ZrVFe in Imma; r²SCAN; formation energy: -0.11 eV/atom
CsCuInP6O18 in P-1; HSE; sizes of the largest moments within atomic spheres (Cu): 0.81 μB